Computed values

compound, symmetry, system, method, remark, E_vac − E_VBM [eV]
BiSeBr, P6₃mc, "2D sheet, 1L", HSE12, doubtful, 7.21
ordered Hg₀.₂₅Zn₀.₇₅Te (010) surface, Cm, film 4.4 angstroms in thickness, BEEF-vdW, -, 5.52
LaH₂I, P-3m1, "2D sheet, 1L", PBEsol+D3, -, 5.70
Ag₂AlF₅ (010) surface, Immm, film 14.0 angstroms in thickness, SOGGA, -, 6.77